At the DFT-r2SCAN level, MgBa3O [Pm-3m] (+2% biaxial strain in the (001) plane) (remark: without LO-TO splitting) shows a maximum zone-center phonon frequency (no LO-TO splitting) of 164 cm-1.

According to CHGNet 0.3.0 (machine-learned potential), Ni2Ga2Sn [P-3m1] (-4.5% biaxial strain in the (0001) plane, other dimensions held) (remark: without LO-TO splitting) has a maximum zone-center phonon frequency (no LO-TO splitting) of 238 cm-1.